1. SrGa₂As₂ [P2₁/c]: TASK hole effective mass (harmonic mean over directions) 0.707 m₀
2. MgSiAs2 [R-3m]: MACE-MPA-0 (machine-learned potential) wavenumber of the lowest-lying optical phonon at the Brillouin zone centre (negative if imaginary) 121.2 cm-1
3. TiO₂(B) [C2/m], -0.8% biaxial strain in the (001) plane: revPBE computed bandgap energy 2.75 eV; vs measured: TiO2 (TiO2 (B), C2/m): band gap = 3.0 eV (n-type)
4. Co₃O₄ [Fd3̄m]: DFT (LDA) maximum site-projected spin moment 2.150 μB; vs measured: ordered moment = 3.25 μB (for Co, 4.2 K, Co2+ site)